Calculated properties

| Formula | System | Method | Remark | Result |
|---|---|---|---|---|
| Si(100)-(2×1), with one H on each dimer atom | band of the bend of SiH bonded to three Si (2 modes per cell) at the reacting site before the step Si-H* + AlMe3 → Si-AlMe2* + CH4, 1.2 nm² cell | rev-vdW-DF2 | not checked against measurements | out-of-plane IR intensity per cell 0.2 km/mol |
| a-SiO2 (4.1 OH/nm²) | band of the rock of CH2 bonded to C and Si (mixed with the rock of CH3 bonded to C; one mode per cell) at the reacting site after the step O-H* + Si(nPr)Cl3 → O-Si(nPr)Cl2* + HCl, A_cell = 1.5 nm² | PBEsol | not checked against measurements; one small patch, and a learned potential made the glass; the product may have lower forms; rough, from few k-points | per-cell infrared absorption intensity summed over x and y in the surface plane 9.2 km/mol |